formula  system  theory  remark  solution energy (taking up bixbyite Gd2O3 and giving off monoclinic ZrO2) [eV per Gd]
free-standing ZrO2 slab (parent phase: monoclinic P21/c, orientation: (-111), cation layers: 6)  H2O coverage of 2 per face, 2 Gd in place of Zr and 1 missing O per 44 Å² cell, dopants in the second cation plane from the surface  one-shot HSE06 on r²SCAN+rVV10 orbitals and geometries  not checked against measurements  0.424